{"compound": "Mo3Si", "space_group": "Pm-3n", "system": "Co migration by the vacancy mechanism, on Mo's site, paired with a vacancy of Mo", "method": "RPBE on r²SCAN geometries", "m_Co, lowest-energy state [Bohr magnetons]": 0}